Computed values

When neutral hydrogen at an interstitial site in SrPd₄Bi₂ (I4/mcm) (28-atom cell, from the pure elements) is calculated with PET-OMAD-S (machine-learned potential), the formation energy is 0.30 eV. When the neutral zinc vacancy (site 4 of 5) in CdZn₅S₅Se (Cm) (36-atom cell, from the pure elements) is calculated with SevenNet-l3i5 (machine-learned potential), the formation energy is 3.65 eV. We ran r²SCAN+D3(BJ)-ATM on the neutral sulfur vacancy (site 1 of 7) in Nb₂Mo₂S₇Se (Pm) (24-atom cell, from the pure elements) and found that its formation energy is 3.20 eV. When neutral antisite selenium on the sulfur sublattice in Pb₂SSe (P4/mmm) (32-atom cell, from the pure elements) is calculated with DFT (LDA), the formation energy is 0.15 eV. We ran optB88-vdW on the neutral boron self-interstitial in InB₃N₄ (P3m1) (32-atom cell, from the pure elements) (remark: doubtful: it includes the strain energy of another functional's geometry) and found that its formation energy is 0.53 eV. We ran hybrid DFT (HSE06) on a neutral Se-on-Te antisite (site 1 of 3) in Cd6S2SeTe3 (P3m1) (36-atom cell, from the pure elements) (remark: doubtful: it includes the strain energy of another functional's geometry) and found that its formation energy is -0.46 eV. We ran DFT (r2SCAN) on the neutral arsenic vacancy (3-fold site) in YHfCoAs₂ (P6₃mc) (30-atom cell, from the pure elements) and found that its formation energy is 4.89 eV. When the neutral potassium vacancy (18-fold site) in K₃Au₃As₂ (R3̄m) (32-atom cell, from the pure elements) is calculated with MS0 (remark: doubtful: it includes the strain energy of another functional's geometry), the formation energy is 1.83 eV.